Calculated properties

Crystal & Symmetry & Method & DOS within ~0.2 eV of EF [states/eV per atom] \\
\hline
ordered Ti₀.₇₅Hf₀.₂₅Si & Pmmm & GGA-PBEsol & 0.551 \\